Calculated properties

1. single Mo adatom at a close-packed step of Cu(100): transition-state theory on RPBE with r2SCAN+rVV10's prefactor (remark: the same calculation in r2SCAN+rVV10 missed its lab check on barriers; the adatom is metastable, as it's lower once it enters or rearranges the surface) rate per path of hopping along the step's foot (25 °C) 4.1e+07 s⁻¹, rate per path of hopping along the step's foot (100 °C) 3.7e+08 s⁻¹, rate per path of hopping along the step's foot (250 °C) 4.6e+09 s⁻¹, rate per path of hopping along the step's foot (400 °C) 1.9e+10 s⁻¹